DFT results

In2GaAlSe6 (Cm) by SevenNet-0 (machine-learned potential) -> volume 25.3 Å³/atom
CdZnSe2 (P3m1) by Stillinger-Weber (force field) (remark: without LO-TO splitting) -> top optical phonon 318 cm-1
molybdenum rhenium sulfide MoReS4, two-dimensional structure, biaxial in-plane strain ε = +1.6% by r²SCAN (remark: doubtful: the average over energy may be far from the value at the Fermi level itself, and can even change the other way) -> density of states within about 0.2 eV of the Fermi level 0.559 states/eV per atom
intermetallic RuNi5Cu (P-6m2) by SevenNet-l3i5 (machine-learned potential) -> volume 11.5 Å³/atom